Computed values

* fluorinated monoclinic HfO2(-111), with 18.3 F per nm², reaction Hf* + F* + iPrOH(g) → Hf(OiPr)* + HF(g) at a top Hf atom (originally bonded to 6 F; already out on the surface, 6.3 Å from its lattice site), in a rebuilt form of the surface, 1.31 nm² cell: rev-vdW-DF2//r²SCAN+rVV10 (remark: not checked against measurements; a state may be metastable; the surface has many rebuilt forms, and lower ones may exist; the surface is metastable, as it has a lower form) reaction energy of the ligand's uptake 0.37 eV
* HfF4(-111), reaction Hf(CH3)* + F* + Al(CH3)3(g) → Hf(CH3)2* + AlF(CH3)2(g) at a top Hf atom (originally bonded to 6 F), 1.78 nm² cell: HSE06-D3(BJ)//r²SCAN+rVV10 (remark: not checked against measurements) reaction energy of the ligand's uptake 0.29 eV
* (01-12) surface of α-AlF3 at its hexacoordinate site, reaction Al* + F* + H2(g) → AlH* + HF(g) at a top Al atom (originally bonded to 6 F), 1.92 nm² cell: RPBE//r²SCAN+rVV10 (remark: not checked against measurements) reaction energy of the ligand's uptake 1.67 eV
* ZrF4 in the amorphous phase, reaction Zr(NH3)* + NH3(g) → Zr(NH3)2* at a top Zr atom (originally bonded to 6 F), 1.39 nm² cell: HSE06-D3(BJ)//r²SCAN+rVV10 (remark: not checked against measurements; one site of one small amorphous model) reaction energy of the ligand's uptake -1.29 eV